When orthorhombic Ni5CaAs2 (space group Immm) is calculated with r²SCAN (remark: the magnetic order is undecided), the net spin moment is 0.11 Bohr magnetons per atom.
We ran r²SCAN+rVV10 on Y4TlS2 (space group Cmcm) and found that its net spin moment is 0.00 Bohr magnetons per atom.
We ran r²SCAN on trigonal Co4MnGe6 (space group P-3m1) and found that its net spin moment is 0.00 Bohr magnetons per atom.
When tetragonal AuLa4 (space group I4/m) is calculated with r²SCAN, the net spin moment is 0.00 Bohr magnetons per atom.
When Ca6Ga7O16 (space group I-43d) is calculated with r²SCAN, the net spin moment is 0.00 Bohr magnetons per atom.
When monoclinic Zn16Hg8Mg8OS31 (space group Cm) is calculated with r²SCANh, the net spin moment is 0.00 Bohr magnetons per atom.
We ran r²SCAN on tetragonal Pt7TiSr2As3 (space group I-4m2) and found that its net spin moment is 0.00 Bohr magnetons per atom.
We ran HSE06 on Ca20Ge9Si3O44 (space group P1) and found that its net spin moment is 0.00 Bohr magnetons per atom.
We ran r²SCAN+rVV10 on rhombohedral PbSb2Te4 (space group R-3m) and found that its net spin moment is 0.00 Bohr magnetons per atom.
When monoclinic Ti8Si (space group C2/m) is calculated with r²SCAN (remark: the magnetic order is undecided), the net spin moment is 0.00 Bohr magnetons per atom.
We ran r²SCAN+rVV10 on trigonal GaGeSb (space group P-3m1) and found that its net spin moment is 0.00 Bohr magnetons per atom.
We ran r²SCAN on HgSnS3 (space group C2221) and found that its net spin moment is 0.00 Bohr magnetons per atom.
We ran BEEF-vdW on orthorhombic Ga4PdHo (space group Cmcm) (remark: 4f moments left out) and found that its net spin moment is 0.00 Bohr magnetons per atom.
When cubic Ni16Hf6Si7 (space group Fm-3m) is calculated with r²SCAN, the net spin moment is 0.00 Bohr magnetons per atom.
We ran r²SCAN+rVV10 on tetragonal ordered Mg0.6Cd0.4Se (space group I-4m2) and found that its net spin moment is 0.00 Bohr magnetons per atom.
When orthorhombic ordered InAs0.25P0.75 (space group Amm2) is calculated with HSE06, the net spin moment is 0.00 Bohr magnetons per atom.
When tetragonal GaAgI4 (space group I-4) is calculated with r²SCAN+rVV10, the net spin moment is 0.00 Bohr magnetons per atom.
We ran r²SCAN+rVV10 on CdPbSbP (space group Cc) and found that its net spin moment is 0.00 Bohr magnetons per atom.
When Ga2VO4 (space group Imma) is calculated with r²SCANh, the net spin moment is 0.00 Bohr magnetons per atom.
When monoclinic In3Rh7 (space group P2_1/m) is calculated with r²SCAN, the net spin moment is 0.00 Bohr magnetons per atom.
When 1T-GeI2 is calculated with r²SCAN+U+rVV10, the net spin moment is 0.00 Bohr magnetons per atom.
When cubic Ga26ZrAs27 (space group F-43m) is calculated with r²SCAN (remark: the magnetic order is undecided), the net spin moment is 0.02 Bohr magnetons per atom.
We ran LDA on TiS (space group P-6m2) and found that its net spin moment is 0.00 Bohr magnetons per atom.
When Sn8Nb7O24(AsO4) (space group Cm) is calculated with r²SCANh, the net spin moment is 0.00 Bohr magnetons per atom.
We ran r²SCAN on monoclinic Sn2Cd3Cs (space group C2/m) and found that its net spin moment is 0.00 Bohr magnetons per atom.
We ran r²SCAN on monoclinic Zn2Y5 (space group C2/c) (remark: the magnetic order is undecided) and found that its net spin moment is 0.08 Bohr magnetons per atom.
We ran r²SCAN on orthorhombic Ni2O5P (space group Pnma) (remark: the magnetic order is undecided) and found that its net spin moment is 0.12 Bohr magnetons per atom.
When chalcopyrite CuTlS2 is calculated with r²SCAN, the net spin moment is 0.00 Bohr magnetons per atom.
When rhombohedral Pt2S3 (space group R-3m) is calculated with r²SCAN+D4, the net spin moment is 0.00 Bohr magnetons per atom.
We ran r²SCAN on hexagonal YLu3 (space group P6_3/mmc) and found that its net spin moment is 0.61 Bohr magnetons per atom.
We ran optB86b-vdW on monoclinic SbTeSe (space group C2/m) and found that its net spin moment is 0.00 Bohr magnetons per atom.
We ran r²SCAN on Ti3Si (space group Cmcm) and found that its net spin moment is 0.00 Bohr magnetons per atom.